Y3As4 [I-43d, no. 220] by r²SCAN -> formation energy from the elements -1.3 eV atom⁻¹